{"compound": "La₂Ag₄ZnIn₃", "space_group": "#38", "method": "PBEsol", "mean distance from In to its 5 nearest neighbours [Å]": 2.724}